First-principles data

According to DFT (r2SCAN), the H<sub>i</sub>–N<sub>P</sub> complex in gallium monophosphide (charge -1) (remark: such values missed their lab check, which had only other elements; one k-point can split like atoms by about 0.3 eV) has an initial-state Ga 2p binding-energy shift from the perfect crystal (mean over 2 atoms 1.5 Å from the defect's centre) of -0.19 eV, an initial-state Ga 2p binding-energy shift from the perfect crystal (mean over 2 atoms 2.9 Å from the defect's centre) of -0.07 eV, an initial-state P 2p binding-energy shift from the perfect crystal (mean over 4 atoms 3.2 Å from the defect's centre) of -0.43 eV, an initial-state Ga 2p binding-energy shift from the perfect crystal (mean over 2 atoms 3.6 Å from the defect's centre) of -0.38 eV, an initial-state P 2p binding-energy shift from the perfect crystal (mean over 2 atoms 3.8 Å from the defect's centre) of -0.42 eV and an initial-state P 2p binding-energy shift from the perfect crystal (one atom 4.3 Å from the defect's centre) of -0.27 eV. At the DFT (PBEsol) level, the band of the symmetric C-H stretch of CH3 bonded to N (6 modes per cell) at the reacting site after the step O-H* + Hf(NMe2)4 → O-Hf(NMe2)3* + HNMe2 on β-Si3N4(0001) with 6.0 OH and 6.0 NH per nm² (1.5 nm² cell) (remark: not checked against measurements; the product may have lower forms) shows an infrared intensity (per cell, field normal to the surface) of 75 km/mol. At the DFT (r2SCAN) level, an In atom (bonded to 5 O; to 6 O without the defect; 3.47 Å from the defect) at interstitial H (charge +1; as a hydroxyl; nearest metals Ga at 2.4 Å, In at 2.6 Å, Zn at 2.9 Å, In at 3.1 Å and In at 3.2 Å) in amorphous In-Ga-Zn oxide (In:Ga:Zn = 5:1:6) (remark: not checked against measurements; a learned potential made the glass; without the cell's charged background, about 0.2 eV higher per unit of positive charge; with the core hole its sign may differ) shows an initial-state In 1s binding-energy shift (relative to its element's mean in the defect-free film) of -0.04 eV and an initial-state In 1s binding-energy shift (relative to the same atom without the defect) of -0.19 eV. According to PBE0-D3(BJ)/SMD//B3LYP-D4, the aqueous cleavage of the Si-N bond of Si(OSiH3)(NH2)2-NHSiH3 (a cluster model of silicon oxynitride) by H3PO4 with H3O⁺ (3 further explicit waters, etchant at 1 mol/L, its parts already together, associative path) (remark: this method missed its lab check) has a Gibbs energy of the third intermediate relative to the separated reactants (adduct, 25 °C) of -63.1 kJ/mol, a Gibbs energy of the fourth transition state relative to the separated reactants (Si-O breaks, 25 °C) of -37.9 kJ/mol, a Gibbs energy of the fourth intermediate relative to the separated reactants (adduct, 25 °C) of -67.4 kJ/mol, a Gibbs energy of the fifth transition state relative to the separated reactants (H transfer, 25 °C) of -68.4 kJ/mol, a Gibbs energy of the fifth intermediate relative to the separated reactants (adduct, 25 °C) of -67.4 kJ/mol and a Gibbs energy of the sixth transition state relative to the separated reactants (Si-O forms, 25 °C) of -38.4 kJ/mol. According to r2SCAN+rVV10, initially bare Nb(110), after adsorbing 4.3 O per nm² (0.92 nm² cell) has a mean Bader charge before the modification (surface Nb bonded to 1 O of the added atoms) of -0.10 e, a mean Bader charge after the modification (surface Nb bonded to 1 O of the added atoms) of 0.24 e, a mean length of the intact back bonds to Nb before the modification (surface Nb bonded to 1 O of the added atoms) of 2.827 Å and a mean length of the intact back bonds to Nb after the modification (surface Nb bonded to 1 O of the added atoms) of 2.830 Å. At the ωB97M-V/SMD//B3LYP-D4 level, the cleavage of the Si–Ge bond by HF in water for the SiH<sub>2</sub>(GeH<sub>3</sub>)-GeH<sub>3</sub> cluster model of SiGe (6 further explicit waters, etchant at 1 mol/L, an alternative to the lowest path found, associative path) (remark: this method missed its lab check; ωB97M-V's barriers for Ge and SiGe are far above those from measured etch rates) shows a Gibbs energy barrier at 25 °C (largest rise from the reactants or any minimum reached first) of 88.1 kJ/mol. At the DFT (r2SCAN) level, the V<sub>C</sub>–P<sub>Si</sub> complex in 4H-carborundum (P6<sub>3</sub>mc, no. 186) (on the quasi-cubic site of C and the quasi-cubic site of Si, net spin 0 μB at charge +1 and 1 μB at charge 0, in a metastable form at charge +1) shows a mass-weighted displacement ΔQ between the charge states (+1/0) of 1.66 amu^½ Å and a largest displacement of an atom between the charge states (+1/0) of 0.19 Å. According to HSE06 + transition-state theory with a kT/h prefactor, a Ge dangling bond backed by two Si and one Ge near the interface of SiO<sub>2</sub> on relaxed Si<sub>0.5</sub>Ge<sub>0.5</sub>(001) (0.5 Å into the Si0.5Ge0.5 from interface 2, total charge 0, reaction: Ge-H + HF → Ge-F + H2) (remark: one path at one site in one model; the products have a lower arrangement; not checked against measurements) has a log10 of the zero-point-corrected reverse rate per second (at 125 °C) of 0.0 and a log10 of the zero-point-corrected reverse rate per second (at 400 °C) of 5.5. At the HSE06 ΔSCF on r2SCAN geometries level, the S<sub>O</sub>–La<sub>Hf</sub> complex in monoclinic hafnium(IV) oxide (charge -1, on the O site with 3 Hf at 2.04 to 2.14 Å, atom: O with 2 Hf at 1.97 to 2.09 Å and 1 La at 2.25 Å, 2.2 Å from the defect) (remark: such values missed their lab check) shows a core-level O 1s binding-energy shift (relative to the same site in the perfect crystal) of -0.56 eV and a core-level O 1s binding-energy shift (relative to the mean over O's sites in the perfect crystal) of -0.81 eV. At the rev-vdW-DF2//r2SCAN+rVV10 level, the etch step (*Ge)SiF3 + HF(g) → *GeH + SiF4(g) (HF breaking the last Si-Ge back bond) on hydrogen-terminated germanium (111) with one Ge-H bond per top-layer atom (1.25 nm² cell) (remark: r2SCAN+rVV10 missed its lab check on barriers) shows an activation barrier (from the adsorbed state) of 1.38 eV, a transition-state energy (relative to the separated reactants) of 1.19 eV and a reverse barrier (from the adsorbed products) of 2.27 eV. At the r2SCAN+rVV10 level, a surface Ni atom (bonded to 4 Si, and to C of the adsorbate; 0.1 Å above the adsorbate-free surface's top heavy atom) beside intact adsorbed CpH on clean NiSi(010) (Pnma setting, b the shortest axis) (coverage 0.89 per nm²) (remark: the thin slab distorts; the surface is metastable, as it has a lower form) shows a shortest bond length Ni-Si of 2.25 Å, a longest bond length Ni-Si of 2.37 Å and a bond length Ni-C (to the adsorbate) of 2.31 Å. At the PBE0-D3(BJ)/SMD//B3LYP-D4 level, the aqueous cleavage of the Si-O bond of SiF3-OGe(OH)3 (a cluster model of SiGe's oxide) by H3PO4 (3 further explicit waters, etchant at 1 mol/L, associative path) (remark: this method missed its lab check) shows a Gibbs energy of the first transition state relative to the separated reactants (Si-O forms, 25 °C) of 14.2 kJ/mol and a Gibbs energy of the first intermediate relative to the separated reactants (adduct, 25 °C) of -5.4 kJ/mol.